First-principles data

Measurements on SnBr4 (P21/c) find a density of 3.7 g/cm³ (298 K) and a cohesive energy of 2.28 eV per atom (heats of formation). At the r²SCAN+rVV10 level, stannic bromide (P2_1/c, monoclinic) shows a crystallographic density Dx of 4.11 g/cc, a ΔE vs. competing phases of -157 meV/atom and a cohesive energy per atom of 2.62 eV/atom.

At the r²SCAN level, Er4Cu(C2O4)2(HPO3)4(OH)·7H2O (P1, triclinic) shows a crystallographic density Dx of 3.69 g/cc and a ΔE vs. competing phases of 131 meV/atom.

At the r²SCAN level, Ac2O7Sn2 (Cmc2_1, orthorhombic) shows a crystallographic density Dx of 8.22 g/cc, a ΔE vs. competing phases of 31 meV/atom and a cohesive energy per atom of 5.77 eV/atom.

According to r²SCAN, BaScSn (I4/mmm, tetragonal) has a crystallographic density Dx of 4.82 g/cc, a ΔE vs. competing phases of 44 meV/atom and a cohesive energy per atom of 3.78 eV/atom.

According to r²SCAN+rVV10, CsSbSr (P4/nmm, tetragonal) has an E_f of -1.0 eV/atom.

According to r²SCAN+rVV10, EuPb2Sb2 (P-3m1, trigonal) (remark: the magnetic order is undecided) has an E(lowest non-FM order) − E(FM) of 1 meV per magnetic atom.

At the r²SCAN level, Al2GaInP4/Si with a cation-terminated interface at +1.25% strain (remark: positive if it keeps its carrier in the second material) shows a valence-band discontinuity ΔEV of 1.12 eV and a CBO of 0.179 eV.

According to PBE, CsCl-type osmium monosilicide(210) has a WF of 4.8 eV.